At the SevenNet-0 (machine-learned potential) level, Ca3ZnAl3Ga2 (P-62m) shows an elastic stiffness c44 of 22.91 GPa, an isotropic Poisson ratio (VRH) of 0.320, a polycrystalline P-wave velocity of 4.656 km s⁻¹, a shear sound speed (polycrystalline) of 2.398 km s⁻¹ and an elastic Debye temperature θ_D of 287.6 K. According to SevenNet-l3i5+D3(BJ) (machine-learned potential), Li2NaAuO (P4/mmm) has an elastic stiffness c44 of 20.26 GPa, an isotropic Poisson ratio (VRH) of 0.247, a polycrystalline P-wave velocity of 3.702 km s⁻¹, a shear sound speed (polycrystalline) of 2.146 km s⁻¹ and an elastic Debye temperature θ_D of 292.0 K.